Calculated properties

## isolated neutral Al–Sn diatomic system, lowest electronic state found, relative to the separated-atom limit
scalar-relativistic r2SCAN results
remark: not checked against measurements
interaction potential at an internuclear distance of 1.2 Å: 46.25 eV
interaction potential at an internuclear distance of 1.3 Å: 31.20 eV
interaction potential at an internuclear distance of 1.4 Å: 21.17 eV
interaction potential at an internuclear distance of 1.5 Å: 14.24 eV
interaction potential at an internuclear distance of 1.6 Å: 9.347 eV
interaction potential at an internuclear distance of 1.8 Å: 3.340 eV

## isolated neutral Cu–Sn diatomic system, lowest electronic state found, relative to the separated-atom limit
scalar-relativistic PBE0 results
remark: not checked against measurements
interaction potential at an internuclear distance of 2.2 Å: -1.625 eV